Simulation summary

When CaTi2Pt2 in I4/mmm is calculated with hybrid DFT (HSE06), the calculated band gap is 0.0 eV.
We ran MS0 on AgBC4P4 in P-43m and found that its volume is 27 Å³ per atom.
We ran hybrid DFT (HSE06) on MoSiGe in P3212 (+1.5% biaxial strain in the (0001) plane) and found that its lowest optical phonon at the zone centre (negative if imaginary) is 153.2 cm⁻¹.
We ran SCAN on Mg5Ni in P4/mmm and found that its volume is 19 Å³ per atom.
When Co6ZnGaSn4 in P6/mmm is calculated with optB86b-vdW, the calculated band gap is 0.0 eV.
We ran PBEsol+D3(BJ) on B2PAs in Pmc21 and found that its volume is 12 Å³ per atom.
We ran vdW-DF3-opt1 on CsMg4PAs2 in P4/mmm (+2% biaxial strain in the (100) plane) and found that its calculated smallest direct gap is 1.296 eV.
We ran revTPSS on Sr2CaAl3 in P4/mmm and found that its volume is 28 Å³ per atom.
We ran SOGGA on CdHgZn2Te4 in P-42m and found that its lowest optical phonon at the zone centre (negative if imaginary) is 23.36 cm⁻¹.
We ran HISS on Hf2ZrAl3 in Cmmm (remark: without LO-TO splitting) and found that its top optical phonon is 312 cm⁻¹.
When Hf3Zr2S6Se4 in P3m1 (at 2 GPa) is calculated with PET-OMat-S+D3(BJ) (machine-learned potential), the lowest optical phonon at the zone centre (negative if imaginary) is 19.20 cm⁻¹.
When RbCdClBr2 in P21/m is calculated with DFT-PBEsol, the bulk modulus is 17 GPa.
When Hg4ZnS5 in I-4m2 (on the lattice of Cd4ZnS5) is calculated with hybrid DFT (HSE06), the calculated band gap is 0.8 eV.
We ran DFT-PBEsol on AgCd2GaO4 in Pmn21 (remark: without LO-TO splitting) and found that its top optical phonon is 625 cm⁻¹.
When Y2Fe4SnSi3 in Amm2 is calculated with PBEsol+DMFT, the largest lasting moment of a d shell in the paramagnet is 1.218 μB, the largest instantaneous moment of a d shell is 2.084 μB and the mass enhancement of the quasiparticles is 2.469.
When Sr2Sn in Fm-3m is calculated with AK13, the calculated smallest direct gap is 1.556 eV.
When Ta3Nb3As3Sb2P in C2 (-1.5% biaxial strain in the (001) plane) is calculated with DFT-PBEsol (remark: without LO-TO splitting), the top optical phonon is 362 cm⁻¹.
We ran r2SCAN+D4 on Ba3MgO4 in Pm-3m and found that its energy of formation is -2.5 eV per atom.
We ran SevenNet-l3i5 (machine-learned potential) on LaSc4 in I4/mmm (-1.2% uniaxial strain along [001]) and found that its volume is 26 Å³ per atom.
When Na4Be4AsP3 in I4mm (at 3 GPa) is calculated with hybrid DFT (HSE06), the calculated smallest direct gap is 2.259 eV.
We ran DFT-PBEsol on ZrCr5Ga2 in P-4m2 and found that its bulk modulus is 181 GPa.
We ran DFT (r2SCAN) on HfSiS4 in I41/amd and found that its energy of formation is -1.2 eV per atom.
We ran HISS on TiMoAl in P63/mmc and found that its volume is 15 Å³ per atom.
When Sc2NiZn in Fm-3m is calculated with PBEsol+DMFT, the calculated band gap is 0.0 eV.